Relaxed structures from a DFT study of Ge on Si's site at the Si core of the 90° Shockley partial in SiC (F-43m)

They can include metastable forms and reference structures, such as a clean host or a free molecule. Learned potentials proposed many of the starting structures, and made any amorphous part.

The defect in the dipole's cell (C288GeSi287, charge -2), relaxed in r2SCAN:
576
Lattice="15.0888 -15.1411 0.0158 16.9147 15.1411 -0.0209 0 0 12.3218" pbc="T T T"
Si 17.457 -12.283 0.013
C 12.052 -10.417 0.01
Si 13.833 -9.777 0.01
C 8.442 -7.883 0.016
C 13.82 -7.885 0.006
Si 15.604 -7.251 0.006
C 15.641 -5.366 0.005
C 20.923 -5.377 0.006
Si 22.694 -4.782 0.022
Si 6.601 -4.701 0.011
Si 17.425 -4.73 0.003
C 22.749 -2.897 0.024
C 27.844 -2.917 0.007
C 6.521 -2.811 0.007
C 17.535 -2.844 0
Si 2.875 -2.197 0.012
Si 14.033 -2.2 0.001
C 2.613 -0.309 0.034
C 14.297 -0.315 0.001
Si 0.809 0.321 0.005
Si 6.044 0.358 0.035
C 16.283 2.213 -0.003
C 27.265 2.157 0.006
Si 18.082 2.842 -0.006
Si 29.04 2.83 -0.006
Si 12.831 2.894 -0.001
C 18.157 4.736 0
C 23.549 4.684 0.028
C 12.87 4.764 0.005
Si 25.349 5.332 0.005
Si 14.634 5.374 0.002
Si 19.951 5.354 0.004
C 9.339 7.245 -0.002
C 14.638 7.255 0.005
C 19.968 7.255 0.002
Si 11.105 7.852 0.019
Si 16.403 7.886 0
Si 21.757 7.886 0.007
C 11.08 9.715 0.047
C 16.364 9.775 -0.004
C 21.73 9.788 -0.004
Si 12.826 10.354 0.005
Si 18.129 10.407 -0.007
C 18.03 12.298 -0.015
Si 14.469 12.907 -0.017
Si 10.914 0.494 0.135
Si 23.538 2.758 0.065
Si 24.518 -2.322 0.171
C 25.056 -0.498 0.606
Si 8.821 0.504 1.185
C 26.59 -0.494 1.316
C 13.05 -12.937 1.547
C 14.736 -10.407 1.549
C 20.029 -10.365 1.532
Si 16.503 -9.768 1.548
C 11.128 -7.89 1.546
C 16.488 -7.885 1.546
C 21.772 -7.877 1.54
Si 12.927 -7.253 1.548
Si 18.256 -7.246 1.544
C 12.964 -5.356 1.546
C 18.287 -5.368 1.543
C 7.55 -5.3 1.547
Si 9.37 -4.666 1.511
Si 14.769 -4.728 1.544
Si 20.059 -4.747 1.546
C 20.145 -2.866 1.539
C 14.878 -2.839 1.546
C 9.411 -2.742 1.453
Si 11.341 -2.154 1.524
Si 16.692 -2.202 1.539
C 22.171 -0.379 1.49
C 16.939 -0.317 1.524
Si 18.759 0.314 1.496
Si 30.172 0.311 1.512
C 3.259 2.229 1.535
C 13.653 2.22 1.54
C 18.964 2.203 1.527
C 8.452 2.322 1.472
Si 15.432 2.848 1.539
Si 20.793 2.806 1.533
Si 4.982 2.906 1.519
Si 10.206 2.946 1.526
C 15.499 4.738 1.542
C 20.849 4.712 1.542
C 26.243 4.665 1.539
C 10.222 4.797 1.539
Si 6.695 5.409 1.511
Si 11.993 5.379 1.544
Si 17.279 5.366 1.54
C 17.293 7.261 1.541
C 22.667 7.253 1.549
Si 13.75 7.871 1.547
Si 19.073 7.889 1.54
C 13.714 9.749 1.548
C 19.041 9.787 1.536
Si 15.463 10.393 1.536
Si 20.822 10.428 1.535
C 15.37 12.28 1.524
Si 17.109 12.929 1.524
C 16.886 14.821 1.519
Si 14.812 -12.294 1.551
Si 11.128 -9.803 1.551
Si 23.543 -7.29 1.551
Si 7.545 -7.233 1.558
C 23.539 -5.443 1.559
Si 25.288 -4.837 1.625
C 3.822 -2.815 1.556
Si 21.917 -2.267 1.553
Si 26.962 -2.33 1.555
Si 5.609 -2.147 1.57
C 5.319 -0.259 1.622
C 11.761 -0.299 1.587
Si 3.475 0.343 1.568
Si 13.508 0.326 1.558
Si 26.264 2.729 1.553
Si 22.654 5.33 1.568
C 11.99 7.244 1.556
C 25.261 -2.994 1.715
C 24.382 2.109 1.657
Si 23.915 0.234 1.868
C 9.104 -0.278 2.903
Si 8.607 -2.108 3.023
C 29.277 -0.338 3.011
Si 21.335 0.272 3.018
Si 27.399 0.265 2.964
Si 7.581 2.949 3.018
C 7.579 4.804 3.044
C 15.713 -12.927 3.09
Si 17.463 -12.284 3.094
C 12.048 -10.425 3.089
C 17.393 -10.402 3.088
Si 13.831 -9.781 3.088
Si 19.147 -9.756 3.082
C 8.442 -7.885 3.096
C 13.821 -7.89 3.086
C 19.128 -7.886 3.083
Si 15.603 -7.254 3.085
Si 20.89 -7.268 3.081
Si 10.237 -7.232 3.084
C 15.641 -5.367 3.083
C 20.899 -5.412 3.086
C 10.258 -5.309 3.071
Si 22.663 -4.841 3.092
Si 12.081 -4.707 3.085
Si 17.426 -4.73 3.082
Si 6.655 -4.639 3.093
C 22.672 -3.016 3.089
C 27.847 -2.904 3.102
C 12.166 -2.809 3.094
C 17.533 -2.847 3.079
C 6.645 -2.67 3.092
Si 2.866 -2.199 3.089
Si 14.028 -2.192 3.089
Si 19.318 -2.219 3.076
C 2.618 -0.307 3.091
C 14.305 -0.312 3.108
C 19.546 -0.332 3.055
Si 0.819 0.323 3.073
Si 10.88 0.346 3.092
Si 16.109 0.32 3.083
C 11.02 2.239 3.06
C 16.291 2.212 3.077
C 21.659 2.16 3.096
C 27.241 2.162 3.065
C 5.823 2.352 3.07
Si 18.089 2.841 3.072
Si 29.029 2.819 3.061
Si 12.798 2.852 3.076
C 12.85 4.736 3.083
C 18.163 4.737 3.078
C 23.547 4.683 3.128
Si 25.35 5.328 3.086
Si 9.344 5.4 3.074
Si 14.624 5.361 3.082
Si 19.959 5.358 3.082
C 14.631 7.245 3.085
C 9.337 7.254 3.083
C 19.978 7.266 3.08
Si 11.107 7.846 3.102
Si 16.399 7.88 3.08
Si 21.772 7.903 3.084
C 11.089 9.7 3.129
C 16.36 9.77 3.077
C 21.763 9.829 3.075
Si 12.825 10.357 3.094
Si 18.125 10.405 3.074
C 18.024 12.295 3.065
Si 14.463 12.915 3.056
Si 6.014 0.5 3.216
Si 23.528 2.76 3.186
Si 24.352 -2.346 3.268
C 23.846 -0.513 3.73
Si 8.111 0.507 4.249
C 22.304 -0.499 4.404
C 26.733 -0.382 4.548
C 13.036 -12.94 4.623
Si 14.806 -12.299 4.629
C 14.732 -10.411 4.629
C 20.028 -10.362 4.632
Si 11.147 -9.782 4.63
Si 16.5 -9.771 4.628
C 11.138 -7.879 4.623
C 16.484 -7.888 4.626
C 21.775 -7.878 4.622
Si 23.544 -7.281 4.638
Si 7.545 -7.233 4.637
Si 12.932 -7.249 4.624
Si 18.253 -7.249 4.623
C 12.97 -5.357 4.621
C 18.282 -5.374 4.624
C 23.541 -5.427 4.645
C 7.551 -5.303 4.632
Si 20.053 -4.76 4.623
Si 9.368 -4.668 4.621
Si 14.772 -4.729 4.624
C 20.131 -2.888 4.62
C 3.807 -2.831 4.623
C 14.886 -2.844 4.622
C 9.405 -2.74 4.618
Si 21.899 -2.324 4.611
Si 26.957 -2.273 4.632
Si 16.695 -2.202 4.618
Si 5.578 -2.147 4.628
C 16.944 -0.318 4.619
Si 3.418 0.335 4.647
Si 13.45 0.337 4.643
Si 18.741 0.317 4.602
Si 30.15 0.309 4.571
C 3.253 2.229 4.623
C 13.644 2.222 4.619
C 18.953 2.208 4.616
C 8.439 2.32 4.551
Si 15.431 2.845 4.616
Si 20.774 2.822 4.621
Si 26.334 2.807 4.638
Si 4.979 2.911 4.621
Si 10.2 2.899 4.598
C 15.498 4.736 4.62
C 20.842 4.723 4.627
C 26.277 4.709 4.622
C 10.217 4.767 4.609
Si 22.647 5.341 4.648
Si 6.698 5.403 4.595
Si 11.987 5.368 4.626
Si 17.279 5.364 4.618
C 11.987 7.235 4.638
C 17.292 7.257 4.619
C 22.665 7.26 4.63
Si 13.749 7.864 4.626
Si 19.072 7.885 4.619
C 13.716 9.741 4.627
C 19.038 9.781 4.613
Si 15.462 10.394 4.616
Si 20.817 10.421 4.613
C 15.368 12.285 4.602
Si 17.109 12.93 4.602
C 16.886 14.823 4.585
Si 25.297 -4.826 4.684
C 25.275 -2.974 4.74
Si 11.303 -2.156 4.651
C 5.162 -0.282 4.683
C 11.59 -0.271 4.69
C 24.554 2.141 4.742
Si 24.985 0.26 4.954
C 7.823 -0.287 5.954
Si 21.508 0.263 6.049
C 10.273 -5.336 6.148
Si 8.326 -2.144 6.091
C 19.636 -0.335 6.102
C 29.359 -0.341 6.127
Si 16.1 0.323 6.15
Si 27.564 0.264 6.082
C 21.69 2.161 6.137
C 5.874 2.257 6.146
Si 7.591 2.932 6.105
C 7.579 4.79 6.129
Si 9.346 5.386 6.148
C 18.03 12.298 6.146
Si 14.469 12.906 6.144
C 15.707 -12.927 6.171
Si 17.456 -12.283 6.173
C 12.052 -10.417 6.172
C 17.392 -10.397 6.169
Si 13.833 -9.777 6.171
Si 19.145 -9.739 6.163
C 8.442 -7.884 6.177
C 13.82 -7.885 6.168
C 19.133 -7.867 6.164
Si 15.604 -7.251 6.167
Si 10.24 -7.245 6.163
Si 20.901 -7.248 6.162
C 15.641 -5.366 6.166
C 20.922 -5.377 6.166
Si 22.694 -4.782 6.183
Si 6.603 -4.698 6.171
Si 12.092 -4.717 6.161
Si 17.425 -4.73 6.164
C 22.749 -2.897 6.184
C 27.844 -2.918 6.168
C 6.526 -2.805 6.166
C 12.199 -2.829 6.158
C 17.534 -2.844 6.161
Si 2.875 -2.197 6.172
Si 14.036 -2.2 6.161
Si 19.329 -2.215 6.152
C 2.612 -0.309 6.193
C 14.304 -0.316 6.161
Si 0.808 0.321 6.165
Si 6.053 0.361 6.176
C 16.284 2.213 6.158
C 27.265 2.157 6.167
C 11.077 2.344 6.152
Si 18.083 2.843 6.155
Si 23.538 2.758 6.226
Si 29.04 2.83 6.155
Si 12.832 2.895 6.159
C 18.158 4.737 6.161
C 23.549 4.683 6.189
C 12.87 4.764 6.166
Si 25.35 5.332 6.166
Si 14.634 5.374 6.163
Si 19.952 5.355 6.165
C 9.339 7.242 6.158
C 14.638 7.255 6.166
C 19.969 7.256 6.163
Si 11.104 7.85 6.18
Si 16.403 7.886 6.16
Si 21.758 7.888 6.167
C 11.08 9.714 6.208
C 16.364 9.775 6.157
C 21.732 9.791 6.156
Si 12.826 10.353 6.166
Si 18.129 10.408 6.153
Si 24.517 -2.322 6.332
Si 10.928 0.493 6.29
C 25.055 -0.498 6.767
Si 8.829 0.496 7.304
C 26.59 -0.495 7.478
C 9.413 -2.753 7.6
C 8.453 2.311 7.629
C 13.051 -12.937 7.708
Si 14.812 -12.294 7.712
C 14.736 -10.407 7.71
C 20.029 -10.365 7.692
Si 11.128 -9.803 7.712
Si 16.503 -9.768 7.71
C 11.128 -7.89 7.708
C 16.488 -7.885 7.707
C 21.772 -7.877 7.697
Si 12.927 -7.253 7.71
Si 23.543 -7.291 7.711
Si 7.544 -7.233 7.718
Si 18.256 -7.246 7.705
C 12.964 -5.356 7.708
C 18.287 -5.367 7.704
C 23.539 -5.443 7.719
C 7.55 -5.302 7.707
Si 9.371 -4.671 7.666
Si 14.769 -4.728 7.705
Si 20.059 -4.747 7.707
C 20.145 -2.866 7.7
C 3.825 -2.814 7.716
C 14.878 -2.839 7.707
Si 21.917 -2.267 7.714
Si 26.962 -2.33 7.716
Si 11.343 -2.155 7.681
Si 16.692 -2.202 7.7
Si 5.612 -2.149 7.728
C 22.17 -0.379 7.651
C 11.772 -0.299 7.741
C 16.94 -0.317 7.686
Si 3.476 0.343 7.723
Si 13.515 0.326 7.716
Si 18.76 0.314 7.657
Si 30.172 0.312 7.673
C 3.26 2.229 7.695
C 13.654 2.22 7.701
C 18.964 2.203 7.689
Si 26.264 2.729 7.714
Si 15.433 2.848 7.7
Si 20.793 2.806 7.694
Si 4.982 2.907 7.678
Si 10.207 2.942 7.685
C 15.5 4.738 7.702
C 20.849 4.712 7.703
C 26.243 4.665 7.7
C 10.221 4.794 7.699
Si 22.654 5.33 7.729
Si 6.695 5.409 7.667
Si 11.993 5.378 7.705
Si 17.279 5.367 7.701
C 11.989 7.243 7.717
C 17.293 7.261 7.701
C 22.667 7.252 7.71
Si 13.75 7.87 7.708
Si 19.074 7.89 7.701
C 13.714 9.749 7.709
C 19.042 9.788 7.696
Si 15.463 10.393 7.697
Si 20.823 10.429 7.695
C 15.37 12.28 7.685
Si 17.109 12.929 7.685
C 16.887 14.821 7.68
Si 25.288 -4.837 7.786
C 5.33 -0.26 7.769
C 24.381 2.109 7.818
C 25.261 -2.994 7.876
Si 23.915 0.234 8.029
C 9.136 -0.318 8.999
Si 27.399 0.265 9.125
C 17.394 -10.402 9.249
Si 13.831 -9.781 9.249
Si 19.148 -9.757 9.243
C 13.82 -7.89 9.247
C 19.128 -7.886 9.244
Si 15.603 -7.254 9.246
Si 20.891 -7.268 9.241
Si 10.237 -7.231 9.245
C 15.641 -5.367 9.245
C 20.899 -5.412 9.246
C 10.257 -5.307 9.232
Si 12.08 -4.706 9.246
Si 17.425 -4.73 9.243
C 22.672 -3.016 9.25
C 17.532 -2.847 9.24
Si 2.868 -2.199 9.25
Si 14.026 -2.192 9.25
Si 19.318 -2.219 9.237
Si 8.614 -2.124 9.17
C 2.624 -0.307 9.25
C 19.546 -0.332 9.216
C 29.278 -0.338 9.172
Si 0.822 0.323 9.233
Si 10.885 0.342 9.241
Si 16.108 0.321 9.245
Si 21.335 0.272 9.18
C 11.019 2.237 9.221
C 16.29 2.213 9.238
C 27.241 2.162 9.226
C 5.824 2.353 9.23
Si 18.089 2.841 9.233
Si 29.029 2.82 9.222
Si 12.797 2.851 9.236
Si 7.582 2.96 9.175
C 12.851 4.736 9.244
C 18.163 4.737 9.239
C 7.577 4.812 9.2
Si 25.349 5.328 9.247
Si 9.345 5.401 9.234
Si 14.624 5.361 9.242
Si 19.959 5.358 9.243
C 14.631 7.245 9.245
C 9.338 7.255 9.243
C 19.978 7.266 9.241
Si 16.399 7.881 9.241
Si 21.772 7.903 9.245
C 16.361 9.771 9.237
C 21.763 9.829 9.236
Si 18.126 10.405 9.234
C 18.026 12.296 9.226
Si 14.464 12.916 9.217
C 15.714 -12.927 9.251
Si 17.464 -12.285 9.255
C 12.048 -10.424 9.25
C 8.442 -7.886 9.257
Si 22.663 -4.841 9.253
Si 6.656 -4.64 9.253
C 27.847 -2.904 9.263
C 12.163 -2.808 9.255
C 6.647 -2.672 9.25
C 14.304 -0.312 9.27
C 21.659 2.16 9.257
Si 23.528 2.76 9.347
C 23.547 4.683 9.289
Si 11.108 7.847 9.263
C 11.089 9.7 9.29
Si 12.826 10.357 9.255
Si 24.352 -2.346 9.429
Si 5.986 0.502 9.366
C 23.845 -0.513 9.891
Ge 8.1 0.49 10.404
C 22.304 -0.499 10.565
C 26.734 -0.382 10.709
Si 30.151 0.309 10.732
C 8.442 2.378 10.716
C 16.888 14.823 10.746
C 13.036 -12.94 10.784
Si 14.806 -12.299 10.79
C 14.732 -10.411 10.79
C 20.029 -10.362 10.793
Si 11.146 -9.781 10.791
Si 16.501 -9.771 10.789
C 11.138 -7.877 10.784
C 16.485 -7.888 10.787
C 21.775 -7.876 10.782
Si 23.545 -7.28 10.799
Si 7.544 -7.233 10.798
Si 12.932 -7.248 10.785
Si 18.253 -7.25 10.784
C 12.968 -5.355 10.782
C 18.282 -5.374 10.785
C 23.541 -5.426 10.806
C 7.549 -5.303 10.793
Si 20.053 -4.76 10.783
Si 25.297 -4.825 10.845
Si 9.365 -4.666 10.783
Si 14.771 -4.728 10.785
C 20.131 -2.889 10.781
C 3.808 -2.832 10.784
C 14.884 -2.844 10.784
C 9.4 -2.735 10.783
Si 21.899 -2.324 10.772
Si 26.957 -2.273 10.793
Si 11.298 -2.155 10.812
Si 16.694 -2.202 10.78
Si 5.579 -2.15 10.789
C 5.165 -0.282 10.847
C 16.942 -0.318 10.781
Si 3.418 0.334 10.811
Si 13.444 0.337 10.804
Si 18.74 0.317 10.764
C 3.254 2.229 10.785
C 13.642 2.222 10.781
C 18.952 2.208 10.777
Si 15.429 2.845 10.777
Si 20.774 2.821 10.782
Si 26.334 2.808 10.799
Si 4.98 2.911 10.785
Si 10.205 2.909 10.759
C 15.497 4.736 10.781
C 20.842 4.723 10.788
C 26.277 4.71 10.783
C 10.221 4.775 10.77
Si 22.646 5.341 10.809
Si 6.698 5.405 10.756
Si 11.99 5.372 10.787
Si 17.279 5.364 10.779
C 11.989 7.239 10.799
C 17.291 7.257 10.78
C 22.665 7.259 10.791
Si 13.75 7.866 10.787
Si 19.072 7.885 10.78
C 13.717 9.742 10.788
C 19.038 9.781 10.774
Si 15.463 10.395 10.777
Si 20.817 10.42 10.775
C 15.369 12.286 10.763
Si 17.11 12.931 10.763
C 25.276 -2.974 10.901
C 11.578 -0.27 10.851
C 24.554 2.142 10.903
Si 24.985 0.26 11.115
C 7.802 -0.308 12.198
Si 21.508 0.263 12.21
Si 27.564 0.264 12.243
C 15.707 -12.928 12.332
C 17.393 -10.397 12.33
Si 19.146 -9.739 12.325
C 19.134 -7.868 12.325
Si 10.239 -7.242 12.325
Si 20.902 -7.249 12.324
C 10.27 -5.331 12.312
Si 12.091 -4.715 12.323
C 12.195 -2.827 12.321
Si 19.329 -2.216 12.313
Si 8.322 -2.148 12.269
C 19.636 -0.335 12.263
C 29.36 -0.34 12.288
Si 16.096 0.323 12.311
C 21.69 2.161 12.298
C 5.876 2.256 12.31
C 11.074 2.344 12.314
Si 7.59 2.945 12.272
C 7.577 4.799 12.294
Si 9.347 5.39 12.31
